DFT results

[PBEsol] CuRu₃(111) slab [Pm3̄m], 6.5 Å thick film: mean distance to the closest neighbouring atom = 2.596 angstrom, distance between the top and bottom atomic planes of the slab = 4.282 angstrom, separation of the closest pair of atoms = 2.586 angstrom
[PBEsol] CaMg₂, (101̄0) surface slab, ~11 Å thick, outermost Ca replaced by Y: mean distance to the closest neighbouring atom = 3.168 angstrom, distance between the outermost atomic planes = 9.111 angstrom, first-neighbor distance from a substitutional site to the film's host atoms = 3.304 angstrom
[PBE+D3(BJ)] InS [P6₃/mmc], free-standing 2D crystal, 2L: mean distance to the closest neighbouring atom = 2.529 angstrom, distance between the outermost atomic planes = 13.29 angstrom, average interlayer spacing = 8.106 angstrom
[PBEsol] SrScSn₂Si₂(010) slab [Amm2], 4.2 Å thick film: mean distance to the closest neighbouring atom = 2.815 angstrom, distance between the top and bottom atomic planes of the slab = 3.460 angstrom, separation of the closest pair of atoms = 2.752 angstrom
[PBEsol] ordered Cd₀.₄Hg₀.₄Zn₀.₂S(100) slab [Imm2], 6.1 Å thick film: mean distance to the closest neighbouring atom = 2.431 angstrom, distance between the top and bottom atomic planes of the slab = 4.506 angstrom, separation of the closest pair of atoms = 2.293 angstrom
[PBEsol] GaAl₂P₃(010) slab [Imm2], 5.8 Å thick film: mean distance to the closest neighbouring atom = 2.343 angstrom, distance between the top and bottom atomic planes of the slab = 4.263 angstrom, separation of the closest pair of atoms = 2.325 angstrom
[PBE] Tb₃Al(111) slab [Pm3̄m], 5.5 Å thick film: mean distance to the closest neighbouring atom = 3.156 angstrom, distance between the top and bottom atomic planes of the slab = 2.868 angstrom, separation of the closest pair of atoms = 3.156 angstrom
[r²SCAN] B₃NP₂(100) slab [Imm2], 9.0 Å thick film: mean distance to the closest neighbouring atom = 1.668 angstrom, distance between the top and bottom atomic planes of the slab = 7.876 angstrom, separation of the closest pair of atoms = 1.450 angstrom
[PBE] TaWN₂(112̄0) slab [P3m1], 4.6 Å thick film: mean distance to the closest neighbouring atom = 2.006 angstrom, distance between the top and bottom atomic planes of the slab = 3.400 angstrom, separation of the closest pair of atoms = 1.947 angstrom
[PBEsol] BaNi₂PAs(100) slab [I4mm], 5.9 Å thick film: mean distance to the closest neighbouring atom = 2.421 angstrom, distance between the top and bottom atomic planes of the slab = 4.640 angstrom, separation of the closest pair of atoms = 2.142 angstrom
[PBE] rock-salt TiN [Fm-3m], (110) surface, 10.5 Å film: mean distance to the closest neighbouring atom = 2.060 angstrom, distance between the top and bottom atomic planes of the slab = 8.944 angstrom, separation of the closest pair of atoms = 1.991 angstrom
[PBEsol] rocksalt CdO(110) slab, 5.0 Å thick film: mean distance to the closest neighbouring atom = 2.299 angstrom, distance between the top and bottom atomic planes of the slab = 3.201 angstrom, separation of the closest pair of atoms = 2.289 angstrom
[PBE] MoP(112̄0) slab [P6̄m2], 11.3 Å thick film: mean distance to the closest neighbouring atom = 2.430 angstrom, distance between the top and bottom atomic planes of the slab = 10.02 angstrom, separation of the closest pair of atoms = 2.378 angstrom
[PBEsol] Ti4AgCu [P4/mmm], (110) surface, 6.2 Å film: mean distance to the closest neighbouring atom = 2.663 angstrom, distance between the top and bottom atomic planes of the slab = 4.012 angstrom, separation of the closest pair of atoms = 2.550 angstrom
[PBE] HfCoNiSi₂(100) slab [I4̄m2], 5.6 Å thick film: mean distance to the closest neighbouring atom = 2.334 angstrom, distance between the top and bottom atomic planes of the slab = 4.202 angstrom, separation of the closest pair of atoms = 2.188 angstrom
[PBEsol] VMoN2 [P-3m1], (10-10) surface, 4.8 Å film: mean distance to the closest neighbouring atom = 2.010 angstrom, distance between the top and bottom atomic planes of the slab = 3.666 angstrom, separation of the closest pair of atoms = 1.966 angstrom